DFT results

Compound	Symmetry	System	Method	Result
stannite CuZn$_2$InSe$_4$	-	temperature: 300	DFT (PBEsol)	lattice thermal conductivity in its best direction at 300 K by the Boltzmann equation in PBEsol 9.29 W/(m K); mean lattice thermal conductivity with one isotope of each element at 300 K by the Boltzmann equation in PBEsol 9.37 W/(m K); share of the heat-carrying phonons' scattering that is by four-phonon collisions at 300 K by the Boltzmann equation in PBEsol 16.5 %; free path beyond which half of the heat is carried at 300 K by the Boltzmann equation in PBEsol 147.9 nm; lattice thermal conductivity along a at 300 K by the Boltzmann equation in PBEsol 9.29 W/(m K); lattice thermal conductivity along b at 300 K by the Boltzmann equation in PBEsol 9.29 W/(m K)
AuSeO$_3$	P-1	-	DFT (r2SCAN)	calculated Kane energy of the transition across the least direct gap 0.01 eV